formula, symmetry, theory, remark, B_0 [GPa]
cubic La4PoTe3, Pm-3m, PBEsol, -, 60
tetragonal CoRh8, I4/mmm, MACE-MPA-0 (machine-learned potential), not the ground state, 278
monoclinic BaInPt2Sn, P21/m, SevenNet-0 (machine-learned potential), -, 75
Ca2In3, Fdd2, PBEsol, -, 40
monoclinic Cu6Ni, C2/m, MEAM (force field), -, 149
rhombohedral CdGaSbSe, R3m, PET-OMAD-S (machine-learned potential), -, 48
InSbTe2, R3m, PET-OMat-S (machine-learned potential), -, 18
monoclinic Al2Ge4La2Sr, Cm, PET-OMAD-S (machine-learned potential), -, 63
cubic AgBC4N4 (silver tetracyanoborate), P-43m, PBEsol, -, 42
SrNiSi2, R-3m, MACE-MPA-0 (machine-learned potential), -, 83
orthorhombic CoFe4Mn2NiPd4, Pmm2, PET-OMat-S (machine-learned potential), -, 114
orthorhombic BiNO4, Aem2, rVV10, -, 39